Formula & Space group & System & Functional & Result \\
\hline
KNb4O5F & P4/mmm & - & DFT-r2SCAN & bulk elastic modulus 161 GPa \\
CrTa3N6 & P-1 & - & DFT-r2SCAN & V/N 12.0 Å3/atom \\
MoH$_{2}$F$_{8}$ & C2, #5 & - & DFT-HSE06 & theoretical energy band gap 5.34 eV \\
Na$_{3}$PbTi$_{2}$(CN$_{2}$)$_{6}$ & R3, #146 & - & DFT-r2SCAN & E$_{f}$ -0.48 eV atom⁻¹ \\
Rh2PdAlSi2 & P212121 & - & DFT-r2SCAN & E$_{f}$ -0.82 eV atom⁻¹ \\
LiMoO$_{2}$ & R$\bar{3}$m, #166 & - & r²SCAN+U & energy gain of the lowest magnetic state found (collinear or noncollinear) over the trial's own order 0.0 meV per magnetic atom; energy gain of noncollinear order at fixed geometry 13.9 meV per magnetic atom; noncollinear (NCL) energy gain ΔE vs. the lowest collinear (CL) state 0.0 meV per magnetic atom; noncoplanar stabilization energy relative to the most stable coplanar or collinear spin configuration 0.0 meV per magnetic atom; E$_{FM}$ − E$_{min}$ (minimum over collinear and non-collinear orders) 228 meV per magnetic atom; magnetisation with non-collinear order allowed 0.00 T \\
NaSrAuHgAs2 & Pmma & - & DFT-PBEsol & shear modulus 22 GPa; elastic modulus 57 GPa \\
BaCeN$_{2}$ & P6$_{3}$/mmc, #194 & - & DFT-HSE06 & theoretical E$_{g}$ (direct) 1.64 eV; density 7.02 g/cc; formation energy with respect to competing phases -35 meV/atom \\
Cu$_{2}$ZrO$_{3}$ & P2$_{1}$/c, #14 & - & DFT-r2SCAN & magnetization M 0.00 μ_B/atom \\
CaBiFeO$_{4}$ & Pc, #7 & - & r²SCAN+U & largest atomic magnetic moment 3.84 μ_B; J$_{s}$ 0.00 T; energy by which FM order is favored over the best competing order -255 meV per magnetic atom \\
Mn$_{7}$Ge & Imm2, #44 & - & DFT-r2SCAN & shear modulus 57 GPa; elastic modulus 131 GPa \\
CsCr$_{2}$OsO$_{6}$ & P6$_{3}$/mcm, #193 & - & r²SCAN+U & theoretical E$_{g}$ (direct) 1.58 eV \\
Nb$_{2}$Te$_{5}$ & P$\bar{3}$m1, #164 & - & r²SCAN+rVV10 & E$_{f}$ -0.35 eV atom⁻¹ \\
L12 Fe3Ga & Pm-3m & double counting: fixed, kelvin: 600 & r²SCAN+DMFT at 600 K with a fixed double counting & magnetic-ion character at the poorer band edge in DMFT, set to 0 if gapless or if a wide band determines the gap 0.00 % \\
BiCu3Fe4O12 & Im-3 & - & r²SCAN+U & theoretical energy band gap 1.03 eV \\
CuInO & P3, #143 & - & DFT-r2SCAN & V/N 13.6 Å3/atom \\
(111)-oriented NH$_{4}$CuF$_{3}$ surface & Fdd2, #43 & - & r²SCAN+rVV10 & surface energy σ 0.47 J/m^2 \\
WGa & Fd$\bar{3}$m, #227 & - & DFT-r2SCAN & E$_{f}$ 0.36 eV atom⁻¹ \\
YFeC & P42/mmc & double counting: fixed, bands: pbesol, kelvin: 600 & PBEsol+DMFT at 600 K with a fixed double counting, paramagnetic & energy gap from paramagnetic DMFT 0.0 eV; effective mass enhancement from dynamical mean-field theory 3.80; electronic specific heat coefficient γ per formula unit from dynamical mean-field theory 31.3 mJ/(mol K²); largest long-lived local moment along one axis in paramagnetic DMFT 1.50 μ_B; largest equal-time local moment along one axis in DMFT 2.14 μ_B \\
Fe$_{2}$Se$_{3}$ & R$\bar{3}$c, #167 & - & DFT-r2SCAN & theoretical energy band gap 0.19 eV \\
InGa5N4 & P-4m2 & - & DFT-r2SCAN & V/N 13.5 Å3/atom \\
SrCa3Ti3VN8 & P21/m & - & DFT-r2SCAN & largest atomic magnetic moment 0.61 μ_B; J$_{s}$ 0.00 T; Fermi-level spin polarization magnitude 0.00 %; energy by which FM order is favored over the best competing order -10 meV per magnetic atom \\
NaLi$_{4}$Sc$_{6}$Cr$_{3}$O$_{6}$(CO$_{3}$)$_{10}$ & P1, #1 & - & DFT-r2SCAN & bulk elastic modulus 70 GPa \\
HgInTe$_{2}$ & R$\bar{3}$m, #166 & - & r²SCAN+rVV10 & density 8.31 g/cc; formation energy with respect to competing phases 36 meV/atom; crystal binding energy relative to isolated atoms 2.39 eV atom⁻¹; electronic density of states at the Fermi level N(E$_{F}$) 0.19 per eV per atom \\